Compound, System, Functional, Remark, "Trap energy ET − EV for the +2/+1 transition, with respect to the a-ZrO₂ valence band [eV]", "Trap energy ET − EV for the 0/-1 transition, with respect to the a-ZrO₂ valence band [eV]", "Trap energy ET − EV for the -1/-2 transition, with respect to the a-ZrO₂ valence band [eV]"
O vacancy with 2 added H atoms near the amorphous ZrO₂/amorphous SiO₂ interface, "a-ZrO₂ side of interface 1, d = 0.3 Å", HSE06, one site in one model; a metastable level; the glass itself may hold the carrier; this method missed its lab check, 4.38, 4.59, 4.30